Q: What does r²SCAN give for an O atom (bonded to 2 In, 1 Ga and 1 Zn; 3.61 Å from the defect) at interstitial H (charge -1; as a hydroxyl; nearest metals Zn at 2.3 Å, Ga at 2.3 Å, In at 2.6 Å, Ga at 2.7 Å and Ga at 3.2 Å) in InGaZnO₄ (amorphous) (remark: such values missed their lab check; a learned potential made the glass; it may ionize in a larger cell; metals trap two of the electrons, and in HSE06 such forms are almost never as stable as charge +1; includes a lasting rearrangement of the glass)?
A: The ¹⁷O NMR quadrupolar coupling parameter C_Q is -2.42 MHz and the asymmetry η_Q of the quadrupole coupling tensor is 0.64.

Q: What does r2SCAN+rVV10//rev-vdW-DF2 give for the reaction PH2* → PH* + H* on Al/Co-terminated CoAl(110) (remark: not checked against measurements; the slab's lower magnetic state isn't used)?
A: The reaction energy with each species adsorbed separately is -0.41 eV.

Q: What does ωB97M-V//ωB97X-D3(BJ) give for the dissociation of MoO₂(OH)⁺ into MoO₂ and OH⁺ in the gas phase (remark: not checked against measurements)?
A: The D(0 K) is 8.78 eV.

Q: What does HSE give for B on C's site next to N on C's site in 4H-SiC in P63mc (4H polytype, charge +1, spin 1/2, on the hexagonal site of C and the quasi-cubic site of C, about C1 symmetry, nucleus: Si with 2 C at 1.87 Å, 1 N at 1.91 Å and 1 B at 1.92 Å, 1.92 Å from the atom with the most spin) (remark: the isotropic part lacks core polarization)?
A: The isotropic hyperfine interaction with the ²⁹Si nucleus is 20.8 MHz and the anisotropic ²⁹Si hyperfine constant b (A∥ = a + 2b) is -0.80 MHz.